Computed values

MoNi (space group Pmma), +4.5% shear strain between [001] and [100] | HSE06 (remark: without LO-TO splitting) | highest zone-center phonon: 267 cm-1
SnPb2SiO8 (space group P2/m) | r2SCAN | electron effective mass: 0.16 m_e